Simulation summary

r²SCAN run on V2Nb3Ge [C2/m] finished: ρ = 7.90 g cm⁻³, energy relative to competing phases = 53 meV atom⁻¹, energy of cohesion = 5.65 eV atom⁻¹, DOS at the Fermi level = 1.02 per eV per atom